First-principles data

formula, case, functional, remark, result
bare W(110) surface, "surface W atom (bonded to 10 W, and to O of the adsorbate; level with the adsorbate-free surface's top heavy atom; one of 4 alike) beside reacted O2 (split into 2 × O (on W)), coverage = 0.88/nm2", r2SCAN+rVV10, other products may be lower, smallest bond length d(W–W) 2.66 Å; max. W-W bond distance 3.20 Å; surface–adsorbate W–O bond length 2.04 Å
gas-phase reaction MoO2Br2 + HCOOH → MoO2(HCOO)Br + HBr, -, ωB97X-D3(BJ), -, ΔS_rxn at 298 K and 1 bar -23.2 J/(mol K); ΣZPE(products) − ΣZPE(reactants) -11.9 kJ/mol